formula & space group & system & theory & remark & result & observed \\
\hline
Ca₂GeSe₃ & P3̄m1 & same cell size and shape as Ca₂SnSe₃ & HSE06 & - & calculated Eg (direct) 2.217 eV & - \\
Ti₃Si₄C₇ & R3m & - & HSE06 & - & calculated Eg (direct) 1.978 eV & - \\
Y₂Zr₃Zn₂ intermetallic & R3m & same cell size and shape as La₂Zr₃Zn₂ & r2SCAN+SOC & doubtful: the average over energy may be far from the value at the Fermi level itself, and can even change the other way & density of electronic states g(E) within roughly 0.2 eV on either side of the Fermi level 0.636 states/eV per atom & - \\
magnesium cadmium zinc telluride (MgCd₂ZnTe₄) & Amm2 & - & PBEsol & doubtful & total (electronic + ionic) dielectric constant 10.8 & - \\
Nb₃W₂ intermetallic & R3̄m & - & r2SCAN & - & density of electronic states g(E) within roughly 0.2 eV on either side of the Fermi level 0.781 states/eV per atom & - \\
wurtzite MgSe & P63mc & +0.75% biaxial strain in the (11-20) plane & r2SCAN & - & volume 26.5 Å3/atom & - \\
BaMgSi3 & I-4m2 & - & WC & - & density of electronic states g(E) within roughly 0.2 eV on either side of the Fermi level 0.323 states/eV per atom & - \\
potassium lithium antimonide (KLi₂Sb) & R3m & - & MS0 & - & electron effective mass m* 0.26 mₑ & - \\
LuSeH & P6̄m2 & - & r2SCAN+D4 & - & highest Γ-point phonon frequency of the simulation cell 1115 cm⁻¹ & - \\
LaZn₂GaAl intermetallic & Imm2 & - & r2SCAN & - & ΔEf -0.54 eV atom⁻¹ & - \\
Ag3PO4 & P-3m1 & +1% uniaxial strain along [11-20], other dimensions held & HSE06 & - & calculated band-gap energy 1.70 eV & - \\
Pd₂AuSn intermetallic & Fm3̄m & - & r2SCAN+rVV10 & - & ΔEf -0.39 eV atom⁻¹ & - \\
CGe₂Pb₄Si & I4̄2m & - & PBEsol & - & density of electronic states g(E) within roughly 0.4 eV on either side of the Fermi level 0.192 states/eV per atom; highest Γ-point phonon frequency of the simulation cell 447.0 cm⁻¹; ΔE_mix vs. I4̄2m CGe₂Si₅ and I4̄2m CGe₂Pb₅ 156.6 meV atom⁻¹ & - \\
MnTe (manganese telluride) & Cmc2₁ & +2.4% uniaxial deformation along [100], cell otherwise fixed & LMBJ & - & largest atomic spin magnetic moment 4.092 μB & unstrained MnTe (NiAs type, P63/mmc): ordered moment = 5 μB (for Mn) \\
Pt7Al & Fm-3m & - & PBEsol & - & bulk modulus B 271 GPa & - \\
Ga4Sn2TeS & I-4 & - & LDA & - & bulk modulus B 52 GPa & - \\